Calculations on the Sr–S complex (Sr_Hf–S_O) in baddeleyite-type HfO₂ (charge +1, spin 1/2, on the O site with 3 Hf at a mean 2.08 Å, about C1 symmetry, nucleus: O with 1 S at 2.03 Å and 3 Hf at 2.15 to 2.21 Å, 2.03 Å from the atom with the most spin) with HSE06 (remark: this charge is never the stable one) yield a Np↑ − Np↓ in the atom's PAW sphere of 0.184 electrons.
Calculations on the Y–N complex (Y_Zr–N_O) in monoclinic ZrO₂ (No. 14) (charge -1, spin 1/2, on the O site with 4 Zr at a mean 2.21 Å, about C1 symmetry, nucleus: O with 3 Zr at 2.05 to 2.17 Å, 2.85 Å from the atom with the most spin) with HSE06 (remark: this charge is never the stable one) yield a Np↑ − Np↓ in the atom's PAW sphere of 0.023 electrons.
Calculations on Sc replacing Hf in HfZrO₄ (No. 7) (polar orthorhombic phase, Hf and Zr in alternate (001) planes, charge 0, spin 1/2, about C1 symmetry, nucleus: O with 1 Sc at 2.16 Å, 1 Hf at 2.25 Å and 1 Zr at 2.27 Å, with the most spin) with HSE06 (remark: a lower, rearranged state exists) yield a Np↑ − Np↓ in the atom's PAW sphere of 0.662 electrons.
Calculations on La on Hf's site next to Ti on Hf's site in HfSiO4 (I41/amd) (charge +1, spin 1, about C1 symmetry, nucleus: O with 1 Si at 1.65 Å and 2 Hf at 2.15 to 2.30 Å, 2.23 Å from the atom with the most spin) with HSE06 yield a Np↑ − Np↓ in the atom's PAW sphere of 0.260 electrons.
With HSE06, we obtain for F on O's site next to F on O's site in θ-Al2O3 (C2/m) (charge +1, spin 1/2, on the O site with 3 Al at a mean 1.83 Å and the O site with 3 Al at a mean 1.79 Å, about C1 symmetry, nucleus: O with 3 Al at 1.75 to 1.86 Å, 3.39 Å from the atom with the most spin) (remark: this charge is never the stable one) a Np↑ − Np↓ in the atom's PAW sphere of 0.030 electrons.
Calculations on the vacancy–Si complex (V_B–Si_B) in hexagonal BN (at the measured lattice, charge -1, spin 1/2, about C1 symmetry, nucleus: N with 2 B at 1.39 Å, 2.61 Å from the atom with the most spin) with HSE06 yield a Np↑ − Np↓ in the atom's PAW sphere of 0.185 electrons.
With HSE06, we obtain for the Zn–Li complex (Zn_Al–Li_Al) in w-AlN (charge -1, spin 1, about Cs symmetry, nucleus: N with 3 Al at 1.90 to 1.91 Å and 1 Li at 2.23 Å, with the most spin) a Np↑ − Np↓ in the atom's PAW sphere of 0.499 electrons.
Calculations on the vacancy–B complex (V_Mg–B_Mg) in periclase (MgO) (charge 0, spin 1/2, about Cs symmetry, nucleus: O with 6 Mg at 2.08 to 2.14 Å, 2.93 Å from the atom with the most spin, mean of 2 alike) with HSE06 (remark: HSE06, which gave the structure, may spread the hole too far) yield a Np↑ − Np↓ in the atom's PAW sphere of 0.025 electrons.
Calculations on Mn on Ge's site in rutile GeO2 (P42/mnm) (charge 0, spin 3/2, about D2h symmetry, nucleus: O with 2 Ge at 1.88 Å and 1 Mn at 1.91 Å, 1.91 Å from the atom with the most spin, mean of 2 alike) with HSE06 yield a Np↑ − Np↓ in the atom's PAW sphere of -0.011 electrons.
With HSE06, we obtain for the Ga–Al complex (Ga_In–Al_In) in c-In₂O₃ (charge +1, spin 1/2, on the In site with 6 O at a mean 2.18 Å and the In site with 6 O at a mean 2.19 Å, about C1 symmetry, nucleus: O with 1 Al at 2.05 Å, 1 Ga at 2.06 Å and 2 In at 2.30 to 2.36 Å, 2.53 Å from the atom with the most spin) a Np↑ − Np↓ in the atom's PAW sphere of 0.101 electrons.
With HSE06, we obtain for F on O's site next to Li on Ga's site in beta-Ga2O3 (C2/m) (charge +2, spin 3/2, on the Ga site with 4 O at a mean 1.84 Å and the O site with 4 Ga at a mean 2.01 Å, about Cs symmetry, nucleus: O with 1 Li at 1.89 Å and 2 Ga at 1.89 to 2.02 Å, 2.99 Å from the atom with the most spin, mean of 2 alike) (remark: the ground state is unsure) a Np↑ − Np↓ in the atom's PAW sphere of 0.667 electrons.